{"formula": "Sc2Pd3Ag", "sg": "P4mm", "xc": "rMS-RPBEl", "electronic density of states near the Fermi level (within about 0.2 eV) [states/eV per atom]": 0.601}
{"formula": "RuCoCuAl", "sg": "P4mm", "case": "[001], [110] shear strain component = +3%", "xc": "vdW-DF", "electronic density of states near the Fermi level (within about 0.2 eV) [states/eV per atom]": 1.229, "average electron speed at the Fermi level [10⁵ m/s]": 2.545, "spin polarization around the Fermi energy [%]": -35.39, "maximum local spin moment [μ_B]": 0.913}
{"formula": "Hf2NbSe2Te4", "sg": "P3m1", "case": "+1.5% equibiaxial strain in (0001)", "xc": "TASK", "electronic density of states near the Fermi level (within about 0.2 eV) [states/eV per atom]": 0.324}
{"formula": "Co5Cu3", "sg": "R-3m", "xc": "r2SCAN", "electronic density of states near the Fermi level (within about 0.2 eV) [states/eV per atom]": 0.698, "spin polarization around the Fermi energy [%]": -59.19, "maximum local spin moment [μ_B]": 1.932}
{"formula": "LaCoAlGa", "sg": "Cmc21", "case": "fixed YCoAlGa cell", "xc": "AM05+U+SOC", "electronic density of states near the Fermi level (within about 0.2 eV) [states/eV per atom]": 0.529}
{"formula": "CeMgPO", "sg": "R-3m", "xc": "BEEF-vdW", "electronic density of states near the Fermi level (within about 0.2 eV) [states/eV per atom]": 1.352, "spin polarization around the Fermi energy [%]": 99.89, "maximum local spin moment [μ_B]": 0.921}
{"formula": "Fe6N", "sg": "P-31m", "xc": "PBEsol", "electronic density of states near the Fermi level (within about 0.2 eV) [states/eV per atom]": 1.018, "spin polarization around the Fermi energy [%]": -24.63, "maximum local spin moment [μ_B]": 1.945}
{"formula": "FeCoNi2", "sg": "Pmm2", "xc": "PBEsol", "electronic density of states near the Fermi level (within about 0.2 eV) [states/eV per atom]": 0.732, "spin polarization around the Fermi energy [%]": -56.05, "maximum local spin moment [μ_B]": 2.730}
{"formula": "Rb2In2PbSn", "sg": "P4mm", "xc": "HSE06", "remark": "doubtful", "electronic density of states near the Fermi level (within about 0.2 eV) [states/eV per atom]": 0.104}
{"formula": "Nb8Ti", "sg": "I4/mmm", "case": "-2.4% equibiaxial strain in (100)", "xc": "r2SCAN", "electronic density of states near the Fermi level (within about 0.2 eV) [states/eV per atom]": 1.457, "strain energy per atom [meV atom⁻¹]": 16.00, "mean in-plane stress σ_∥ (positive = tensile) [GPa]": -6.060}
{"formula": "Co2PdSi2", "sg": "P3m1", "xc": "BEEF-vdW", "electronic density of states near the Fermi level (within about 0.2 eV) [states/eV per atom]": 0.722, "spin polarization around the Fermi energy [%]": -40.47, "maximum local spin moment [μ_B]": 1.831}
{"formula": "Mg2CoCuO6", "sg": "R3", "xc": "optPBE-vdW", "electronic density of states near the Fermi level (within about 0.2 eV) [states/eV per atom]": 0.799, "spin polarization around the Fermi energy [%]": -7.52, "maximum local spin moment [μ_B]": 0.940}
{"formula": "ZrV2SiC4", "sg": "P3m1", "case": "on the lattice of ZrMo2SiC4", "xc": "MS2", "electronic density of states near the Fermi level (within about 0.2 eV) [states/eV per atom]": 0.328, "spin polarization around the Fermi energy [%]": 68.04, "maximum local spin moment [μ_B]": 1.109}
{"formula": "RuGeO4", "sg": "Cmmm", "xc": "LDA (VWN)", "remark": "doubtful: the average over energy may be far from the value at the Fermi level itself, and can even change the other way", "electronic density of states near the Fermi level (within about 0.2 eV) [states/eV per atom]": 0.601}
{"formula": "Ti6RhPd", "sg": "Pm-3", "xc": "rev-vdW-DF2", "remark": "doubtful: the average over energy may be far from the value at the Fermi level itself, and can even change the other way", "electronic density of states near the Fermi level (within about 0.2 eV) [states/eV per atom]": 1.458}
{"formula": "Ir5Pd", "sg": "P4/mmm", "xc": "LDA", "electronic density of states near the Fermi level (within about 0.2 eV) [states/eV per atom]": 1.084}
{"formula": "MgIn2SnN4", "sg": "Pmm2", "xc": "PBEsol", "electronic density of states near the Fermi level (within about 0.2 eV) [states/eV per atom]": 0.036}
{"formula": "Ti2FeIr2CoAl2", "sg": "P-4m2", "xc": "HSE06", "electronic density of states near the Fermi level (within about 0.2 eV) [states/eV per atom]": 0.108, "spin polarization around the Fermi energy [%]": 100, "maximum local spin moment [μ_B]": 1.611}
{"formula": "CdPtPd2", "sg": "P4/mmm", "xc": "HSE06", "electronic density of states near the Fermi level (within about 0.2 eV) [states/eV per atom]": 0.569, "average electron speed at the Fermi level [10⁵ m/s]": 5.884, "Voigt–Reuss–Hill shear modulus [GPa]": 40.51, "E_Hill [GPa]": 112.2, "elastic constant C11 [GPa]": 200.8, "elastic constant C12 [GPa]": 125.8}
{"formula": "WCo4Al3", "sg": "I4/mmm", "xc": "r2SCAN+rVV10", "electronic density of states near the Fermi level (within about 0.2 eV) [states/eV per atom]": 0.281, "spin polarization around the Fermi energy [%]": 83.35, "maximum local spin moment [μ_B]": 0.898}
{"formula": "MoRh6Ga", "sg": "P4/mmm", "xc": "PBEsol", "electronic density of states near the Fermi level (within about 0.2 eV) [states/eV per atom]": 0.679, "Voigt–Reuss–Hill shear modulus [GPa]": 141.4, "E_Hill [GPa]": 361.8, "elastic constant C11 [GPa]": 493.0, "elastic constant C12 [GPa]": 115.8, "elastic constant C13 [GPa]": 205.1}
{"formula": "Ir5Pt3Ni2", "sg": "Cm", "case": "Cm configuration, 50% heteroatomic pairs", "xc": "r2SCAN", "electronic density of states near the Fermi level (within about 0.2 eV) [states/eV per atom]": 1.181, "energy measured from that of the Cm ordering with an unlike-pair fraction of 52% [meV atom⁻¹]": 14.64}
{"formula": "AlSe2", "sg": "P63/mmc", "xc": "r2SCAN+D3(BJ)", "remark": "doubtful", "electronic density of states near the Fermi level (within about 0.2 eV) [states/eV per atom]": 0.326}
{"formula": "OsCoSn4", "sg": "I422", "xc": "MVS", "electronic density of states near the Fermi level (within about 0.2 eV) [states/eV per atom]": 0.515}
{"formula": "Ca2Cd4Zn3Ga", "sg": "P-4m2", "xc": "TASK", "remark": "doubtful", "electronic density of states near the Fermi level (within about 0.2 eV) [states/eV per atom]": 0.375}
{"formula": "nickel carbide", "sg": "P6322", "case": "+1.5% equibiaxial strain in (10-10)", "xc": "HSE06", "electronic density of states near the Fermi level (within about 0.2 eV) [states/eV per atom]": 0.384, "strain energy per atom [meV atom⁻¹]": 3.852, "mean in-plane stress σ_∥ (positive = tensile) [GPa]": 4.469}
{"formula": "Mo2Co3Al", "sg": "Cmmm", "case": "pressure: 2 GPa", "xc": "PBEsol", "electronic density of states near the Fermi level (within about 0.2 eV) [states/eV per atom]": 0.797}
{"formula": "Li2CaAg2P2", "sg": "R-3m", "case": "-0.8% equibiaxial strain in (10-10)", "xc": "PBEsol", "electronic density of states near the Fermi level (within about 0.2 eV) [states/eV per atom]": 0.130, "strain energy per atom [meV atom⁻¹]": 0.883, "mean in-plane stress σ_∥ (positive = tensile) [GPa]": -0.934}
{"formula": "Mg2Cd3AgCu2", "sg": "C222", "xc": "vdW-DF-C09", "electronic density of states near the Fermi level (within about 0.2 eV) [states/eV per atom]": 0.228}
{"formula": "YPo", "sg": "Fm-3m", "xc": "PBEsol+SOC", "electronic density of states near the Fermi level (within about 0.2 eV) [states/eV per atom]": 0.658, "average electron speed at the Fermi level [10⁵ m/s]": 6.928}
{"formula": "tin selenide", "sg": "P63/mmc", "case": "fixed SnS cell", "xc": "r2SCAN-L", "electronic density of states near the Fermi level (within about 0.2 eV) [states/eV per atom]": 0.202, "average electron speed at the Fermi level [10⁵ m/s]": 6.755}
{"formula": "TaAu3", "sg": "I4/mmm", "xc": "r2SCAN+SOC", "electronic density of states near the Fermi level (within about 0.2 eV) [states/eV per atom]": 0.343, "average electron speed at the Fermi level [10⁵ m/s]": 5.627}